Calculated properties

According to hybrid DFT (HSE06), Sc2AuAg3 (P4mm) has a DOS near E<sub>F</sub> (about ±0.4 eV) of 0.287 states/eV per atom.
According to DFT (r2SCAN), C<sub>4</sub>CrMo<sub>4</sub>Ta (No. 10) has a D<sub>calc</sub> of 9.574 g cm⁻³, a mean nearest-neighbour distance of 2.111 angstrom, a length of lattice vector a of 5.200 angstrom, a b-axis lattice constant of 3.034 angstrom, a c of 7.506 angstrom and a β (conventional cell) of 103.2 deg.
At the LAK level, ordered Mg<sub>0.375</sub>Cd<sub>0.625</sub>Se (No. 6) shows a computed widest DOS gap near the Fermi level E<sub>F</sub> of 2.115 eV and a computed HOMO-LUMO energy gap ΔE<sub>HL</sub> of 2.115 eV.
At the SevenNet-0 (machine-learned potential) level, Mn2Ni12InGa (I4/mmm) shows a polycrystalline transverse sound velocity of 2.219 km/s and a θ<sub>D</sub>^el of 328.4 K.
According to HSE03, GeNiPd<sub>5</sub>Si<sub>2</sub>(010) (No. 38) (film 5.6 angstroms in thickness) (remark: doubtful: it includes the strain energy of another functional's geometry) has an E<sub>surf</sub> of 1.44 J m-2.
According to DFT (r2SCAN), Al<sub>5</sub>Pt<sub>11</sub> (No. 10) has a length of lattice vector a of 5.470 angstrom, a b-axis lattice constant of 3.912 angstrom and a c of 10.95 angstrom.
According to HSEsol, ordered Cd<sub>0.2</sub>Hg<sub>0.8</sub>Se<sub>0.4</sub>Te<sub>0.6</sub>(100) (No. 119) (film 9.0 angstroms in thickness) has a computed direct band gap of 1.203 eV.
According to DFT (PBEsol), BaBi<sub>2</sub>Li<sub>4</sub>(10-10) (No. 166) (film 4.2 angstroms in thickness) (remark: doubtful: the cells may differ in a second way, such as a distortion that only some of them made, so their differences needn't come from the stated change) has an E<sub>surf</sub> of 0.64 J m-2.